compound	symmetry	functional	result
orthorhombic Au2 Pd3 Ta1	Cmmm	r2SCAN	average volume of tantalum atoms by Bader partitioning 12.8 Å^3; average volume of palladium atoms by Bader partitioning 15.6 Å^3; average volume of gold atoms by Bader partitioning 18.1 Å^3
monoclinic As2 Rh3 Sr1	C2/m	r2SCAN	average volume of strontium atoms by Bader partitioning 16.6 Å^3; average volume of rhodium atoms by Bader partitioning 17.8 Å^3; average volume of arsenic atoms by Bader partitioning 17.6 Å^3
BiMn3(BO3)4	C2	r²SCAN+U	average volume of bismuth atoms by Bader partitioning 17.0 Å^3; average volume of manganese atoms by Bader partitioning 8.0 Å^3; average volume of boron atoms by Bader partitioning 1.5 Å^3; average volume of oxygen atoms by Bader partitioning 13.2 Å^3
BaZnCr2O8	R-3	r2SCAN	average volume of barium atoms by Bader partitioning 23.6 Å^3; average volume of zinc atoms by Bader partitioning 8.5 Å^3; average volume of chromium atoms by Bader partitioning 7.0 Å^3; average volume of oxygen atoms by Bader partitioning 14.2 Å^3
monoclinic Cu4 Ga2 Sc3	C2/m	r2SCAN	average volume of scandium atoms by Bader partitioning 11.3 Å^3; average volume of copper atoms by Bader partitioning 17.9 Å^3; average volume of gallium atoms by Bader partitioning 19.5 Å^3
hexagonal Ge1 N2 Y3	P63/mmc	r2SCAN	average volume of yttrium atoms by Bader partitioning 14.3 Å^3; average volume of germanium atoms by Bader partitioning 30.0 Å^3; average volume of nitrogen atoms by Bader partitioning 16.4 Å^3
monoclinic Bi2 Ce1 Cs3 S6	C2/m	r²SCAN+rVV10	average volume of cesium atoms by Bader partitioning 36.3 Å^3; average volume of cerium atoms by Bader partitioning 20.8 Å^3; average volume of bismuth atoms by Bader partitioning 22.6 Å^3; average volume of sulfur atoms by Bader partitioning 32.0 Å^3
rhombohedral Al8 Ti1 Zr3	R3m	r2SCAN	average volume of zirconium atoms by Bader partitioning 17.4 Å^3; average volume of titanium atoms by Bader partitioning 14.2 Å^3; average volume of aluminum atoms by Bader partitioning 17.5 Å^3
tetragonal Ga4 Ir5 Sc1	P4/mmm	r2SCAN	average volume of scandium atoms by Bader partitioning 9.8 Å^3; average volume of iridium atoms by Bader partitioning 19.1 Å^3; average volume of gallium atoms by Bader partitioning 9.8 Å^3
Sr6Sb3P	P21/c	r²SCAN+rVV10	average volume of strontium atoms by Bader partitioning 23.7 Å^3; average volume of antimony atoms by Bader partitioning 65.7 Å^3; average volume of phosphorus atoms by Bader partitioning 46.8 Å^3
hexagonal Ho1 Re2	P63/mmc	r2SCAN	average volume of holmium atoms by Bader partitioning 14.7 Å^3; average volume of rhenium atoms by Bader partitioning 20.2 Å^3
HfTi2Pd	P4mm	r2SCAN	average volume of hafnium atoms by Bader partitioning 18.9 Å^3; average volume of titanium atoms by Bader partitioning 14.4 Å^3; average volume of palladium atoms by Bader partitioning 22.0 Å^3
tetragonal Rh1 Sc2 Zr1	P4/mmm	r2SCAN	average volume of scandium atoms by Bader partitioning 12.2 Å^3; average volume of zirconium atoms by Bader partitioning 29.7 Å^3; average volume of rhodium atoms by Bader partitioning 26.6 Å^3
monoclinic C15H12N2O	P21	r²SCAN+rVV10	average volume of carbon atoms by Bader partitioning 10.3 Å^3; average volume of hydrogen atoms by Bader partitioning 6.4 Å^3; average volume of oxygen atoms by Bader partitioning 18.4 Å^3; average volume of nitrogen atoms by Bader partitioning 13.3 Å^3
monoclinic Br4 Cl2 Os1 Rb2	C2/m	r²SCAN+rVV10	average volume of rubidium atoms by Bader partitioning 27.6 Å^3; average volume of osmium atoms by Bader partitioning 14.8 Å^3; average volume of bromine atoms by Bader partitioning 35.0 Å^3; average volume of chlorine atoms by Bader partitioning 28.7 Å^3
orthorhombic C1 Co2 Si1 Th1	Cmcm	r2SCAN	average volume of thorium atoms by Bader partitioning 19.0 Å^3; average volume of cobalt atoms by Bader partitioning 12.3 Å^3; average volume of silicon atoms by Bader partitioning 15.0 Å^3; average volume of carbon atoms by Bader partitioning 11.6 Å^3
C6H16F2N2O6SU	P-1	r²SCAN+rVV10	average volume of fluorine atoms by Bader partitioning 14.4 Å^3
monoclinic As1 F8 I1	C2/c	r²SCAN+rVV10	average volume of arsenic atoms by Bader partitioning 5.1 Å^3; average volume of iodine atoms by Bader partitioning 24.0 Å^3; average volume of fluorine atoms by Bader partitioning 14.9 Å^3
tetragonal B2 Mo2 V1	P4/mbm	r2SCAN	average volume of vanadium atoms by Bader partitioning 9.3 Å^3; average volume of molybdenum atoms by Bader partitioning 13.2 Å^3; average volume of boron atoms by Bader partitioning 9.1 Å^3
orthorhombic Ag1 Au1 Sr1 Zn2	Imm2	r2SCAN	average volume of strontium atoms by Bader partitioning 19.2 Å^3; average volume of silver atoms by Bader partitioning 22.6 Å^3; average volume of gold atoms by Bader partitioning 28.2 Å^3; average volume of zinc atoms by Bader partitioning 18.5 Å^3
TiNb2AuN	P4/mmm	r2SCAN	average volume of titanium atoms by Bader partitioning 10.3 Å^3; average volume of niobium atoms by Bader partitioning 14.5 Å^3; average volume of gold atoms by Bader partitioning 24.9 Å^3; average volume of nitrogen atoms by Bader partitioning 10.1 Å^3
Mo6FeNi3N2	P21	r2SCAN	average volume of molybdenum atoms by Bader partitioning 13.4 Å^3; average volume of iron atoms by Bader partitioning 11.8 Å^3; average volume of nickel atoms by Bader partitioning 12.5 Å^3; average volume of nitrogen atoms by Bader partitioning 8.3 Å^3
Sr2Ni4BiSb3	P-4m2	r2SCAN	average volume of strontium atoms by Bader partitioning 18.7 Å^3; average volume of nickel atoms by Bader partitioning 16.5 Å^3; average volume of bismuth atoms by Bader partitioning 26.3 Å^3; average volume of antimony atoms by Bader partitioning 27.3 Å^3
tetragonal Cr2 Gd1 Li1 O8	I-4m2	r2SCAN	average volume of lithium atoms by Bader partitioning 3.8 Å^3; average volume of gadolinium atoms by Bader partitioning 13.8 Å^3; average volume of chromium atoms by Bader partitioning 7.0 Å^3; average volume of oxygen atoms by Bader partitioning 15.6 Å^3
tetragonal La2 Mn2 O7 Sr1	I4/mmm	r²SCAN+U	average volume of strontium atoms by Bader partitioning 16.2 Å^3; average volume of lanthanum atoms by Bader partitioning 18.0 Å^3; average volume of manganese atoms by Bader partitioning 7.4 Å^3; average volume of oxygen atoms by Bader partitioning 12.8 Å^3
AcTc2O8Br	C2/m	r2SCAN	average volume of actinium atoms by Bader partitioning 22.7 Å^3; average volume of technetium atoms by Bader partitioning 11.6 Å^3; average volume of oxygen atoms by Bader partitioning 19.2 Å^3; average volume of bromine atoms by Bader partitioning 41.4 Å^3
monoclinic potassium binoxalate	P21/c	r²SCAN+rVV10	average volume of potassium atoms by Bader partitioning 19.5 Å^3; average volume of hydrogen atoms by Bader partitioning 1.3 Å^3; average volume of carbon atoms by Bader partitioning 4.9 Å^3; average volume of oxygen atoms by Bader partitioning 16.4 Å^3
tetragonal Ca2 Sn9 Sr1	P4/mmm	r2SCAN	average volume of strontium atoms by Bader partitioning 18.7 Å^3; average volume of calcium atoms by Bader partitioning 14.5 Å^3; average volume of tin atoms by Bader partitioning 31.0 Å^3
tetragonal Co1 Ge1 Ni2	P4/mmm	r2SCAN	average volume of nickel atoms by Bader partitioning 10.9 Å^3; average volume of cobalt atoms by Bader partitioning 10.5 Å^3; average volume of germanium atoms by Bader partitioning 12.7 Å^3
rhombohedral B1 S1 Zr2	R-3m	r2SCAN	average volume of zirconium atoms by Bader partitioning 13.3 Å^3; average volume of boron atoms by Bader partitioning 17.2 Å^3; average volume of sulfur atoms by Bader partitioning 22.0 Å^3
tetragonal Ag1 F4 K3	I4/mmm	r2SCAN	average volume of potassium atoms by Bader partitioning 18.7 Å^3; average volume of silver atoms by Bader partitioning 21.3 Å^3; average volume of fluorine atoms by Bader partitioning 16.0 Å^3
orthorhombic Al11 Ba3	Immm	r2SCAN	average volume of barium atoms by Bader partitioning 25.8 Å^3; average volume of aluminum atoms by Bader partitioning 23.0 Å^3